crystal	symmetry	system	theory	remark	E_form [eV]
LuAlO3	Cm, monoclinic	neutral vacancy on the lutetium sublattice (V_Lu) (7-fold site), 30-atom host supercell, chemical potentials taken from the elemental phases	DFT-PBE	-	11.73
CaH2O2	-	neutral vacancy on the calcium sublattice (V_Ca) in a sheet, 35-atom host supercell, chemical potentials taken from the elemental phases	DFT-PBE	-	9.96
HfTe2	-	neutral vacancy on the tellurium sublattice (V_Te) in a sheet, Te-rich environment, 36 atoms per supercell	DFT-PBE	doubtful: it includes the strain energy of another functional's geometry	2.39
Zr3Cu2Zn	Fd-3m, cubic	neutral zinc-on-zirconium antisite defect (Zn_Zr), 24-atom host supercell, chemical potentials taken from the elemental phases	DFT-PBEsol	-	0.13
ZrTi2Ga4	I4/mmm, tetragonal	neutral vacancy on the titanium sublattice (V_Ti), 28-atom host supercell, chemical potentials taken from the elemental phases	DFT-r2SCAN	-	2.18
MgZn3O4	Pm-3m, cubic	neutral zinc-on-magnesium antisite defect (Zn_Mg), 32-atom host supercell, chemical potentials taken from the elemental phases	SevenNet-0 (machine-learned potential)	-	2.89
MgRuN2	R3m, rhombohedral	neutral vacancy on the nitrogen sublattice (V_N) (next to 1 Mg and 3 Ru), 28-atom host supercell, chemical potentials taken from the elemental phases	DFT-PBE	-	0.25
ZnSnAs2	P3m1, trigonal	neutral vacancy on the tin sublattice (V_Sn), 36-atom host supercell, chemical potentials taken from the elemental phases	DFT (LDA)	doubtful: it includes the strain energy of another functional's geometry	3.22
Li2Mg	Cmcm, orthorhombic	neutral lithium-on-magnesium antisite defect (Li_Mg), Li-rich environment, 36 atoms per supercell	DFT-r2SCAN	-	-0.01
chalcopyrite LiInTe2	I-42d, tetragonal	neutral vacancy on the indium sublattice (V_In), 32-atom host supercell, chemical potentials taken from the elemental phases	r²SCAN+D3(BJ)-ATM	doubtful: it includes the strain energy of another functional's geometry	3.37
Hf2Zr2N3	R3m	neutral Zr vacancy (site 2 of 2), 28-atom cell, from the pure elements	PET-OMAD-S (machine-learned potential)	-	4.55
Zn2SiO4-II	-	neutral vacancy on the silicon sublattice (V_Si), 28-atom host supercell, chemical potentials taken from the elemental phases	SevenNet-l3i5 (machine-learned potential)	-	14.21
Ge3Si4	Cm, monoclinic	neutral vacancy on the silicon sublattice (V_Si) (site 6 of 8), Si-rich environment, 42 atoms per supercell	DFT-r2SCAN	doubtful: it includes the strain energy of another functional's geometry	3.31
CdInAlO4	R3m, rhombohedral	neutral vacancy on the oxygen sublattice (V_O) (site 3 of 4), 28-atom host supercell, chemical potentials taken from the elemental phases	MACE-MPA-0 (machine-learned potential)	-	5.26
In3GaTeSe3	P3m1	neutral In vacancy (site 1 of 3), 32-atom cell, from the pure elements	PET-OMat-S+D3(BJ) (machine-learned potential)	-	2.22
Ti8C5	R-3m, rhombohedral	neutral vacancy on the carbon sublattice (V_C) (site 2 of 3), Ti-rich environment, 26 atoms per supercell	DFT-r2SCAN	-	-0.24
BaSnP2O8	C2/m	neutral O interstitial, 36-atom cell, from the pure elements	r²SCAN+rVV10	-	2.01
GeSi5N8	Pm, monoclinic	neutral vacancy on the silicon sublattice (V_Si) (site 2 of 5), 28-atom host supercell, chemical potentials taken from the elemental phases	DFT-PBEsol	doubtful: it includes the strain energy of another functional's geometry	11.72
MoRe3S4Te4	R3m, rhombohedral	neutral vacancy on the tellurium sublattice (V_Te) (next to 3 Re), 24-atom host supercell, chemical potentials taken from the elemental phases	DFT-r2SCAN	doubtful: it includes the strain energy of another functional's geometry	2.41
Ag2CuAl2	Immm	neutral Cu-on-Al antisite, 35-atom cell, from the pure elements	DFT-PBE	doubtful	0.06
In2Ga3AlN6	P3m1	neutral N vacancy (site 2 of 6), 36-atom cell, from the pure elements	MACE-MPA-0 (machine-learned potential)	-	2.46
W2AuAl5	P4/mmm, tetragonal	neutral aluminum-on-tungsten antisite defect (Al_W) (next to 8 Al and 4 Au), 32-atom host supercell, chemical potentials taken from the elemental phases	PET-OMAD-S (machine-learned potential)	-	-0.42
InAs	Imm2, orthorhombic	neutral copper interstitial (Cu_i), 32-atom supercell at +2.25% equibiaxial strain parallel to (110), As-rich growth conditions	PET-OMat-S (machine-learned potential)	-	0.89
VTaSe4	P-6m2	neutral Se vacancy (next to 3 Ta), 24-atom cell, from the pure elements	PET-OMat-S (machine-learned potential)	doubtful: it includes the strain energy of another functional's geometry	2.53
MnP-type PdSi	-	neutral silicon-on-palladium antisite defect (Si_Pd), Si-rich environment, 32 atoms per supercell	LAK	doubtful: it includes the strain energy of another functional's geometry	2.31
Ta5As4	I4/m	neutral As vacancy, 27-atom cell, As-rich	DFT-PBEsol	-	3.50
HfZr3O8	P-4m2, tetragonal	neutral vacancy on the hafnium sublattice (V_Hf), 48-atom host supercell, chemical potentials taken from the elemental phases	SevenNet-0 (machine-learned potential)	-	15.95
SnSi4Ge5	I-4m2, tetragonal	neutral silicon self-interstitial (Si_i), 30-atom host supercell, chemical potentials taken from the elemental phases	DFT-PBE	-	3.43
WMo3S4Se4	Pm, monoclinic	neutral vacancy on the selenium sublattice (V_Se) (site 4 of 4), 24-atom host supercell, chemical potentials taken from the elemental phases	TPSS	doubtful: it includes the strain energy of another functional's geometry	2.73
B1 MgS	-	neutral vacancy on the magnesium sublattice (V_Mg), Mg-rich environment, 32 atoms per supercell	optB88-vdW	doubtful: it includes the strain energy of another functional's geometry	5.47
SnSi3	P3m1, trigonal	neutral vacancy on the tin sublattice (V_Sn), Si-rich environment, 36 atoms per supercell	DFT-r2SCAN	doubtful	3.16
YTiSi	P4/nmm, tetragonal	neutral vacancy on the titanium sublattice (V_Ti), 24-atom host supercell, chemical potentials taken from the elemental phases	DFT-r2SCAN	doubtful: it includes the strain energy of another functional's geometry	2.75